Task: estimate the TM result for K2ZrF6 (potassium zirconium fluoride) (C2/c, #15).
Answer: calculated smallest direct gap 5.868 eV